Simulation summary

| formula | space group | case | method | remark | result |
|---|---|---|---|---|---|
| 4H-SiC | P63mc | Si on C's site next to interstitial F, in its lowest form at each charge | HSE06 | not checked against measurements | change in formation energy at a hydrostatic volume change of -1.5% (charge +3, Fermi level at the valence band top) 382 meV; change in formation energy at a hydrostatic volume change of +1.5% (charge +3, Fermi level at the valence band top) -375 meV; change in formation energy at -2% biaxial strain in the (001) plane (charge +3, Fermi level at the valence band top) 1534 meV; change in formation energy at +2% biaxial strain in the (001) plane (charge +3, Fermi level at the valence band top) -994 meV; change in formation energy at -1% strain under uniaxial stress along [100] in the most favourable orientation (charge +3, Fermi level at the valence band top) 424 meV; change in formation energy at +1% strain under uniaxial stress along [100] in the most favourable orientation (charge +3, Fermi level at the valence band top) -170 meV |
| MgO | Fm-3m | interstitial Al, charge +1, no free-carrier scattering, 1e20 defects/cm³ | PBEsol (partly with r2SCAN force constants) + T-matrix and Boltzmann transport | the same calculation in r2SCAN missed its lab check on dopants that give free carriers; the defect's scattering is probably a little low | lattice thermal conductivity at 300 K (free paths limited by boundaries to 20 nm) 13.0 W/(m K); lattice thermal conductivity at 300 K (free paths limited by boundaries to 100 nm) 18.0 W/(m K); lattice thermal conductivity at 300 K (free paths limited by boundaries to 1000 nm) 23.2 W/(m K) |
| polar orthorhombic (Pca2_1) HfO2, Y on 6.25% of cation sites, Ce on 3.12% of cation sites, compensating O vacancies on 1.56% of O sites | - | σ = 0, single SQS configuration, Hf29Y2CeO63 | PBEsol | not checked against measurements | Hill bulk modulus 211 GPa; Hill shear modulus 101 GPa |
| β-Si3N4 | - | oxygen-oxygen pair (O_N–O_i), nitrogen site having 3 silicon neighbours, mean distance 1.74 Å, excess of spin-up over spin-down worth 1 μB at charge -2 and 0 μB at charge -3 | r2SCAN | one charge is never the lowest (negative U); one vibration describes it poorly; such barriers missed their lab check, and real ones can be far lower | classical capture barrier from the configuration-coordinate curves (electron capture at charge -2) 0.38 eV; Marcus capture barrier (electron capture at charge -2) 0.10 eV; Marcus capture barrier (hole capture at charge -3) 0.85 eV |